Calculated properties

PBE0-D3(BJ)//ωB97X-D3(BJ) predicts that the gas-phase protolysis ScCp2Cl + CH3OH → Sc(CH3O)CpCl + CpH (remark: the same calculation in ωB97M-V missed its lab check on activation energies; the saddle lies below the separated products) has a H(TS) − H(separated reactants) at 298 K on the singlet (S = 0) surface of 21.4 kJ/mol. CCSD(T)//ωB97X-D3(BJ) (ωB97X-V for some structures) predicts that the gas-phase ligand exchange WH(O)Cl3 + SiH4 → WH2(O)Cl2 + SiH3Cl (remark: not checked against measurements; part of the path wasn't followed, so the barrier may be higher; its basis overbinds saddles with such heavy atoms, so the barrier is probably too low) has a H(TS) − H(separated reactants) at 298 K on the singlet (S = 0) surface of 65.5 kJ/mol.